| Compound | Space group | Case | lab value | Theory | Result |
|---|---|---|---|---|---|
| Y6Ir2Al | Immm | no spin | - | r²SCAN | calculated density 6.76 g/cm³; crystal binding energy relative to isolated atoms 5.35 eV atom⁻¹; D(E_F) 0.699 per eV per atom |
| bismoclite (BiOCl) | - | - | density = 7.72 g/cm³ (288 K) | GGA-PBE | calculated density 6.92 g/cm³; signed distance to the hull of all other phases (positive above) -94 meV per atom; crystal binding energy relative to isolated atoms 3.62 eV atom⁻¹ |
| RbFeIO6 | C2, No. 5 | - | - | r2SCAN+U | calculated density 4.19 g/cm³; signed distance to the hull of all other phases (positive above) 52 meV per atom |
| KMgH3 | Pm-3m, No. 221 | - | - | r²SCAN | calculated density 1.73 g/cm³; signed distance to the hull of all other phases (positive above) -34 meV per atom; crystal binding energy relative to isolated atoms 2.27 eV atom⁻¹ |